DFT results

AgZn₂I₅ in P1, no. 1 (at 1.5 GPa) was studied in DFT-HSE06, where its calculated E_gap equals 3.18 eV.

BaMgPO₄F in C2/c, no. 15 was studied in DFT-r2SCAN, where its calculated E_gap equals 5.89 eV.

thortveitite-type scandium pyrogermanate in C2/m, no. 12 was studied in CAM-B3LYP, where its calculated E_gap equals 9.56 eV.

Within DFT-HSE06, HfNi₂P₂ in P3̄m1, no. 164 (in the TaNi₂P₂ lattice) is found to have a calculated E_gap of 0.00 eV.

Within DFT-r2SCAN, NiMo3Se8 in R-3 (remark: doubtful) is found to have a calculated E_gap of 0.00 eV.

BeCdPb₂P₄ in I4̄, no. 82 (in the BeCdSn₂P₄ lattice) was studied in DFT-HSE06, where its calculated E_gap equals 0.61 eV.

SrPtTeO₆ in P312, no. 149 (biaxially strained by -1.5% in the (0001) plane) was studied in r2SCAN+D3(BJ), where its calculated E_gap equals 2.91 eV.

Within evGW0@PBEsol, MgAl2TiO6 in R3 (-3.6% uniaxial strain along [0001], other dimensions held) is found to have a calculated E_gap of 6.54 eV.

SrRuGa in P4/nmm was studied in DFT-r2SCAN, where its calculated E_gap equals 0.00 eV.

Pd₂SiGeS₆ in Cm, no. 8 was studied in DFT (LDA), where its calculated E_gap equals 1.05 eV.

Within DFT-r2SCAN, Ga₇P₃N₃Sb in R3m, no. 160 is found to have a calculated E_gap of 0.00 eV.

ScCo₂Sn in Fm3̄m, no. 225 was studied in vdW-DF-C09, where its calculated E_gap equals 0.00 eV.

Within DFT (LDA), MoPt₃ in Pm3̄m, no. 221 is found to have a calculated E_gap of 0.00 eV.

Within DFT-r2SCAN, Sr₃Ti₂ZrO₉ in P3̄m1, no. 164 (biaxially strained by -1.2% in the (0001) plane) is found to have a calculated E_gap of 2.65 eV.

Within DFT-r2SCAN, Cs₆OTe₂ in P3̄m1, no. 164 is found to have a calculated E_gap of 2.13 eV.

Hf₃BN₂ in Immm, no. 71 (-2.25% equibiaxial strain in (001), other strain components zero) was studied in HSE03, where its calculated E_gap equals 0.00 eV.